DFT results

formula, space group, system, method, remark, result
Ru2Rh3CoAl6, I4/mmm, "neutral Rh vacancy defect (v(Rh)) (8-fold site), relative to the pure elements, supercell of 24 atoms", SCAN+rVV10, doubtful: it includes the strain energy of another functional's geometry, defect formation energy 3.47 eV
Ga3Al2NP4, -, "(010)-oriented slab, ≈8-Å-thick layer, indices in the ordered crystal's lattice basis", HSE, -, CBM depth below vacuum 3.83 eV